{"formula": "amorphous InGaZnO4 with a low mass density of 5.24 g cm⁻³", "case": "Ga atom (bonded to 4 O; 3.61 Å from the defect) at an O vacancy (charge 0; the missing O was bonded to 1 Ga and 2 Zn; nearest metals Zn at 1.4 Å, Zn at 1.6 Å, Ga at 1.6 Å, Zn at 3.5 Å and Ga at 3.6 Å)", "xc": "r²SCAN", "remark": "such values missed their lab check; a learned potential made the glass; the sign means little, as η is near 1", "C_Q (e²qQ/h) of ⁷¹Ga [MHz]": 19.6, "asymmetry parameter η of the electric field gradient tensor": 0.98}